DFT results

ZrN (zirconium nitride) [Fm-3m], randomly located zirconium vacancy defects (V_Zr), 5.8 per 100 lattice sites, or 12% of the Zr sites by LDA on PBEsol geometries => N(E_F) 0.24 states/(eV atom)
NiSi2 (nickel disilicide) [Fm-3m], P randomly substituted for Si, 5.8 per 100 lattice sites, or 9% of the Si sites by PBEsol => N(E_F) 0.32 states/(eV atom)
WSi2 (tungsten disilicide) [I4/mmm], freestanding [100]-oriented nanowire, 1.65 nm in diameter,, 51 atoms per repeat, as W17Si34 by PBEsol + non-self-consistent spin-orbit coupling on rescaled r²SCAN geometries (remark: functionals differ widely on its moments) => N(E_F) 0.564 states/(eV atom)
amorphous W72Si18N10 (a-W72Si18N10), melt-quenched by LDA on PBEsol geometries (remark: a learned potential made the glass) => electronic density of states at the Fermi energy 0.58 states/(eV atom)
Rh (rhodium) [Fm-3m], P randomly substituted for Rh, 2.9 per 100 lattice sites by PBEsol => N(E_F) 1.2 states/(eV atom)
WC (tungsten carbide) [P-6m2], freestanding 1.85-nm-thick (0001)-oriented thin film, 13 atomic layers, both faces W-terminated by PBEsol + non-self-consistent spin-orbit coupling on rescaled r²SCAN geometries => N(E_F) 0.187 states/(eV atom)
TaN (tantalum nitride) [P-6m2], freestanding 0.76-nm-thick (10-10)-oriented thin film, 6 atomic layers, unlike faces with the top one Ta-terminated by PBEsol on rescaled r²SCAN geometries => N(E_F) 0.323 states/(eV atom)
TiSi2 (titanium disilicide) [Fddd], freestanding 0.62-nm-thick (010)-oriented thin film, with a the shortest axis and c the longest, 9 atomic layers, both faces Si-terminated and cut 0.72 Å above the next Ti layer by RPBE on rescaled r²SCAN geometries => N(E_F) 0.602 states/(eV atom)
RhAl [Pm-3m], randomly placed Ru atoms on Rh sites, 11.8 per 100 lattice sites, or 24% of the Rh sites by PBEsol => N(E_F) 0.17 states/(eV atom)
Ni2Si (dinickel silicide) [Pnma], randomly located nickel vacancy defects (V_Ni), 12.0 per 100 lattice sites, or 18% of the Ni sites by LDA on PBEsol geometries => N(E_F) 0.44 states/(eV atom)
Ru [P63/mmc], free-standing 1.07 nm thick (0001) film, 5 atomic layers, with 7.9 H atoms/nm² adsorbed in an ordered layer on the top face by PBEsol on rescaled r²SCAN geometries => density of states at the Fermi energy per conductor atom 1.12 states/(eV atom)
TiN [Fm-3m], free-standing 0.37 nm thick (111) film, 3 atomic layers, both faces Ti-terminated by PBEsol on rescaled r²SCAN geometries => N(E_F) 1.29 states/(eV atom)
Ti (titanium) [P6_3/mmc], randomly located nitrogen interstitial defects (N_i), 3.1 per 100 lattice sites by LDA on PBEsol geometries => N(E_F) 0.89 states/(eV atom)
PtAl [P2_13], freestanding 2.93-nm-thick (100)-oriented thin film, 24 atomic layers, both faces Al/Pt-terminated and cut 0.92 Å above the next Al/Pt layer by RPBE on rescaled r²SCAN geometries => N(E_F) 0.138 states/(eV atom)
Ag (silver) [Fm-3m], freestanding [110]-oriented nanowire, 1.32 nm in diameter,, 23 atoms per repeat by PBEsol + non-self-consistent spin-orbit coupling on rescaled r²SCAN geometries => N(E_F) 0.275 states/(eV atom)
RuAl (ruthenium aluminide) [Pm-3m], anti-site disordering, long-range order parameter 0.75, where 1 is ordered and 0 random by r²SCAN on PBEsol geometries (remark: run without spin, though such a defect may be magnetic) => N(E_F) 0.55 states/(eV atom), energy per atom relative to the perfect crystal 0.134 eV/atom